DFT results

- KSbF6 [R-3]: DFT (r2SCAN) lowest optical phonon at the zone centre (negative if imaginary) 90.21 cm⁻¹
- La2CoSn [Pnma]: hybrid DFT (HSE06) theoretical band gap 0.0 eV
- C4H12Br6O4Ta2 [P-1]: vdW-DF2 theoretical band gap 2.3 eV
- Ba2SrI6 [P-62m], +1.6% strain applied along the [11-20] axis: DD-RSH-CAM theoretical band gap 4.4 eV
- MnCo7 [Fm-3m], +1% equibiaxial strain in (110): OFR2 density of states within about 0.2 eV of the Fermi level 0.992 states/eV per atom, spin polarisation near the Fermi level -38.56 %, largest spin moment on one atom 2.910 μB
- MnPt2Ni8 [C2/m]: DFT (r2SCAN) density of states within about 0.4 eV of the Fermi level 0.910 states/eV per atom, spin polarisation near the Fermi level -62.70 %, largest spin moment on one atom 3.683 μB
- ordered Cd0.125Hg0.375Zn0.5Se [P3m1], -1.6% equibiaxial strain in (10-10): Hartree-Fock theoretical smallest direct gap 6.505 eV
- Sn2PtS4Se2 [C2/m]: SG4 mean electron effective mass 0.34 electron masses
- Zr2Ti4FeAs2 [Amm2]: DFT (r2SCAN) volume 17 Å³ per atom
- ordered Ga0.625Al0.375Sb0.75As0.25 [Cm]: DFT (r2SCAN) formation energy -0.3 eV per atom
- Nb3Ir [Pm-3n], +1% strain applied along the [111] axis: WC density of states within about 0.2 eV of the Fermi level 0.663 states/eV per atom
- FeCo2PtN [P4/mmm], (001) biaxial strain, ε_∥ = +2%, ε_⊥ = 0: DFT-PBEsol density of states within about 0.2 eV of the Fermi level 0.891 states/eV per atom, spin polarisation near the Fermi level -66.23 %, largest spin moment on one atom 2.604 μB, orbital moment of the most magnetic element 0.036 μB, energy relative to the unstrained cell 15.85 meV/atom, mean in-plane stress, positive in tension 11.18 GPa
- CdI2-type NiO2: mTASK hole mass (harmonic mean over directions) 3.075 m_e
- VZnGa2 [I-4m2]: PBEsol+DMFT largest lasting moment of a d shell in the paramagnet 0.484 μB, largest instantaneous moment of a d shell 1.999 μB, mass enhancement of the quasiparticles 1.450
- Cr2FeGaN [P4/mmm]: DFT (LDA) density of states within about 0.2 eV of the Fermi level 1.107 states/eV per atom, spin polarisation near the Fermi level 3.47 %, largest spin moment on one atom 1.080 μB
- V5Ga4 [I4/mmm]: DFT (r2SCAN) lattice constant a 8.587 Å, lattice constant c 3.413 Å, density 7.041 g/cm³, mean distance to the nearest neighbour 2.582 Å, shortest distance from V to its first shell of neighbours 2.555 Å, longest distance from V to its first shell of neighbours 2.949 Å